DFT results

| Crystal | Symmetry | Case | Functional | Remark | ²⁵Mg isotropic hyperfine coupling constant [MHz] | Dipolar hyperfine constant b(²⁵Mg) with A∥ = a + 2b [MHz] |
|---|---|---|---|---|---|---|
| magnesium monoxide | Fm-3m | H<sub>i</sub>–V<sub>Mg</sub> complex, charge 0, spin 1/2, about C4v symmetry, nucleus: Mg with 6 O at 2.01 to 2.23 Å, 2.23 Å from the atom with the most spin | PBEsol on HSE06 geometries | HSE06, which gave the structure, may spread the hole too far; the isotropic part lacks core polarization | 2.74 | -0.48 |